At the rev-vdW-DF2 level, Hf(CH3O)(MeCp)2(CH3)(NH3) adsorbed on Hf/N-terminated HfN(100) shows a shortest Hf-N distance (adsorbate Hf, surface N) of 2.21 angstrom, a shortest bond from adsorbate Hf to surface Hf of 3.06 angstrom, a shortest C-Hf distance (adsorbate C, surface Hf) of 2.35 angstrom, a shortest H-Hf distance (adsorbate H, surface Hf) of 2.28 angstrom, a shortest O-Hf distance (adsorbate O, surface Hf) of 2.19 angstrom and a r_max(Hf–C), adsorbate-internal bonds of 2.65 angstrom.